Simulation summary

a parallel bilayer of GaSe in AbbA BccB stacking, at +2% biaxial strain, sites lettered from the bottom, anions in capitals by rev-vdW-DF2 with spin-orbit coupling (remark: not checked against measurements) => difference in mean electrostatic potential at the atomic sites (upper layer minus lower) -22.9 mV